Calculated properties

RhGaSe3, neutral Rh vacancy in a sheet, 20-atom cell / HSE06 (remark: doubtful: the run may have ended in a false, metastable or unconverged electronic or spin state) / VBM depth below vacuum 5.95 eV
Cu8Co(100) surface (space group I4/mmm), 11.3 Å film / HSE06 / calculated energy gap 0.00 eV
InRh2Y2 (space group Immm) / PBEsol / mean density of states in a window of roughly ±0.2 eV centred on EF 0.613 states/eV per atom / arithmetic mean of the Voigt and Reuss shear moduli 35.29 GPa / modulus of elasticity (Hill average) 95.81 GPa / ν_VRH 0.358 / aggregate compressional wave velocity VP 4.460 km/s / polycrystalline shear wave velocity 2.100 km/s
InAuMg2 (space group P4/mmm), germanium on the indium site, 1 in 8 / r2SCAN / mean density of states in a window of roughly ±0.4 eV centred on EF 0.308 states/eV per atom